Simulation summary

Q: What does DFT (LDA) give for a stack of α-In2Se3 (fourfold side down), α-In2Se3 (fourfold side down) and α-In2Se3 (fourfold side up) (bottom to top) in AbBcA CaAbC BaCcB stacking (bottom-up stacking notation, uppercase anions) (remark: not checked against measurements; rough, as the gap is nearly or fully closed)?
A: The spacing between the facing atomic planes of layers 1 and 2 (from the bottom) is 2.911 Å and the spacing between the facing atomic planes of layers 2 and 3 (from the bottom) is 2.758 Å.